Compound  Symmetry  Functional  Result
RbCuThSe₃  Cmcm, No. 63  r2SCAN+rVV10  average QTAIM charge of Rb 0.81 e; average QTAIM charge of Cu 0.31 e; average QTAIM charge of Th 2.21 e; average QTAIM charge of Se -1.11 e
BaCaAuSb  F4̄3m, No. 216  r2SCAN+rVV10  average QTAIM charge of Ba 1.24 e; average QTAIM charge of Ca 1.44 e; average QTAIM charge of Au -1.08 e; average QTAIM charge of Sb -1.59 e
KCo₂ScF₈  C2/m, No. 12  r2SCAN+U  formation energy from the elements -3.0 eV per atom
NbVCo  Imma, No. 74  r2SCAN meta-GGA  real permittivity ε′ at 633 nm 2.4; imaginary part of the relative permittivity at 633 nm 33